| formula | symmetry | functional | result |
|---|---|---|---|
| InVO$_4$-V | - | r2SCAN | mean distance from V to its 6 nearest neighbours 1.896 Å |
| TiVMoSnS8 | P2/m | r2SCAN+D3(BJ) | mean distance from V to its 6 nearest neighbours 2.406 Å; mean distance from Mo to its 6 nearest neighbours 2.434 Å |